{"formula": "tetragonal Y2Co2O3S3", "sg": "#115", "xc": "CHGNet 0.3.0 (machine-learned potential)", "remark": "without LO-TO splitting", "ω_max(Γ) [cm-1]": 512}